Simulation summary

Compound  Space group  Case  Theory  Volume [Å³/atom]
NbCo2Cu  Fm-3m  +0.75% biaxial strain in the (001) plane  r2SCAN  12.2
InGa3AsSb3  R3m  -3% biaxial strain in the (0001) plane  HSE06  27.6